* ZrHfSSe3 (space group Cm), 2D slab, 1L: mBEEF ionization energy 6.3 eV
* NbVMo2 (space group Fm-3m), neutral Nb vacancy, 32-atom cell, from the pure elements: r²SCAN+SOC formation energy 3.7 eV
* Zn3Pd2PtZr3 (space group P-62m): PET-OMat-S (machine-learned potential) (remark: without LO-TO splitting) highest zone-center phonon 200 cm⁻¹
* Pd2HfSi2 (space group I4/mmm), neutral silicon-on-palladium antisite, periodic cell with 25 atoms: PBEsol density of states within about 0.4 eV of the Fermi level 0.356 states/eV per atom
* V3S4 (space group P63/m): HSE12 calculated band gap 0.0 eV
* SnPdZr(010) surface (space group Pnma), thickness t = 6.8 Å: PBEsol work function 4.4 eV
* NiPd4Fe4(001) surface (space group I4/mmm), thickness t = 7.2 Å: r2SCAN surface energy 2.0 J/m²
* Ni3Mg2As (space group R-3m), zinc replacing nickel, site fraction 1/12: r²SCAN+rVV10 substitution energy 0.5 eV